{"compound": "Mn diffusion along the coincidence interface of Cu(111) with two sheets of graphene", "system": "supercell with 12:13 surface unit cells, rotation angle 16.1°, in-plane strains in graphene of -1.5% and -1.5%", "method": "RPBE+D4", "remark": "the same calculation in r2SCAN missed its lab check; an idealized interface; its electronic state is unsure; its dispersion energy is unsure", "relative energy of the Mn interstitial or interstitialcy, referenced to the most stable Mn state there [eV]": 1.45}